First-principles data

formula & space group & system & theory & remark & Marcus capture barrier (electron capture at charge -1) [eV] \\
\hline
anatase titanium(IV) oxide & I4$_{1}$/amd & Ti-site Fe (FeTi), net spin 5 μB at charge -1 and 4 μB at charge -2 & hybrid DFT (HSE06) & from an extrapolated curve; such barriers missed their lab check, and real ones can be far lower & 0.14 \\